| compound | space group | case | functional | remark | result |
|---|---|---|---|---|---|
| Sc3Co8Sn | P3m1 | - | N12 | - | density of states within about 0.4 eV of the Fermi level 1.304 states/eV per atom; spin polarisation near the Fermi level -37.78 %; largest spin moment on one atom 0.993 μB |
| hexagonal Pt2Ir3La | P6/mmm | K on the La site, 1 in 6 | DFT (r2SCAN) | doubtful | substitution energy 4.75 eV |
| monoclinic Pd2Co8Fe3 | C2/m | - | DFT-PBEsol | - | density of states within about 0.4 eV of the Fermi level 1.034 states/eV per atom; spin polarisation near the Fermi level -54.48 %; largest spin moment on one atom 2.766 μB |
| orthorhombic ZnNi2Y (001) | Pmma | 13.0 Å film | DFT-PBEsol | - | theoretical band gap 0.00 eV |
| BaBPO5 | P3121 | N substituting for O (next to 1 B and 1 P), 1 in 15 | BLYP | - | net spin moment of the cell 1 μB; largest spin moment on one atom 0.692 μB |
| tetragonal BaLi2As2 (100) | I4/mmm | 11.2 Å film | HSE03 | - | theoretical smallest direct gap 0.772 eV |
| Mg2SnSiN4 | P21 | As substituting for N (site 4 of 4), 1 in 16 | hybrid DFT (HSE06) | - | theoretical widest gap near the Fermi level 2.625 eV; theoretical gap between filled and empty levels 2.625 eV |
| monoclinic SnPb4SSe4 (100) | C2/m | 12.3 Å film | DFT (LDA) | - | ionization energy 4.92 eV |
| cubic RhLiNa2H6 | Fm-3m | - | hybrid DFT (HSE06) | - | theoretical band gap 4.28 eV |
| trigonal Zn6CdMgO8 | P3m1 | neutral Zn vacancy (site 1 of 2), 32-atom cell | r²SCAN0 | - | theoretical widest gap near the Fermi level 1.569 eV; theoretical gap between filled and empty levels 1.185 eV; net spin moment of the cell 2 μB; largest spin moment on one atom 0.648 μB |
| cubic AgTeF6 (110) | Fm-3m | 9.1 Å film | DFT-PBEsol | doubtful | work function 6.67 eV |
| monoclinic WV2Si3Ge3 | C2 | - | DFT-PBEsol | - | volume 13.6 Å³/atom |